Simulation summary

Compound & Symmetry & Case & Method & eQV_zz/h for ³⁵Cl [MHz] & Asymmetry parameter η & net unpaired spin inside the atomic Voronoi polyhedron [electrons] & N$_{s}$↑ − N$_{s}$↓ in the atom's PAW sphere [electrons] & N$_{p}$↑ − N$_{p}$↓ in the atom's PAW sphere [electrons] & N$_{d}$↑ − N$_{d}$↓ in the atom's PAW sphere [electrons] \\
\hline
monoclinic ZrO2 & P21/c & Cl on O's site next to interstitial O, charge -2, spin 1/2, on the O site with 3 Zr at a mean 2.09 Å, about C1 symmetry, nucleus: Cl with 4 Zr at 2.46 to 2.79 Å and 6 O at 2.52 to 2.81 Å, part of the defect, 2.48 Å from the atom with the most spin & HSE06 hybrid DFT & 11.4 & 0.69 & 0.015 & -0.001 & -0.005 & 0.005 \\